First-principles data

When Co3GeSi2Ti3 [P-6] is calculated with SCAN (remark: doubtful: it includes the strain energy of another functional's geometry), the excess enthalpy over a mechanical mixture of P31m TiCoGe and P31m TiCoSi is -9.861 meV per atom.